First-principles data

## (0001)-oriented wurtzite Al0.67Sc0.33N between shorted (111)-oriented platinum electrodes, 8 cation planes thick, ordered alloy with zigzag chains of the rarer cation, fcc Pt strained to fit the film, abrupt single-domain model, with 1/3 N added for each outermost cation at its top interface, polarized away from the top interface
LDA on r2SCAN+rVV10 geometries results
remark: not checked against measurements; includes any change in the interface's reconstruction
energy change on adding nitrogen to the stoichiometric interface from N2 at 0 K, no correction applied: 0.26 eV per N added